Calculated properties

| Crystal | System | Method | Remark | ¹⁷O NMR quadrupolar coupling parameter C_Q [MHz] |
|---|---|---|---|---|
| amorphous InGaZnO4 | O atom (bonded to 1 In, 2 Ga and 1 Zn; 3.18 Å from the defect) at an O vacancy holding one H (charge -1; as H on metal; the missing O was bonded to 2 In and 1 Zn; nearest metals In at 2.0 Å, In at 2.1 Å, Zn at 2.4 Å, Ga at 2.8 Å and Ga at 2.9 Å) | HSE06 on r²SCAN geometries | such values missed their lab check; a learned potential made the glass; metals trap two of the electrons, and in HSE06 such forms are almost never as stable as charge +1 | -2.86 |